Task: estimate the r2SCAN+rVV10 result for Rb5P2Br2 (Cmce, No. 64).
Answer: volume per atom 36 Å³ per atom